Computed values

* NiHfSi<sub>4</sub> (space group No. 12): PET-OMat-S (machine-learned potential) volume 16 Å³ per atom
* Ga<sub>2</sub>InSbAs<sub>2</sub> (space group No. 156): LDA enthalpy of formation -0.2 eV atom⁻¹